Simulation summary

* potassium zirconate (K$_2$ZrO$_3$) [Pnma], calculated at 300 K: r2SCAN meta-GGA lattice thermal conductivity κ$_L$ in the a direction 3.2 W/mK, lattice thermal conductivity κ$_l$ in the b direction 1.5 W/mK, phonon thermal conductivity parallel to c 1.3 W/mK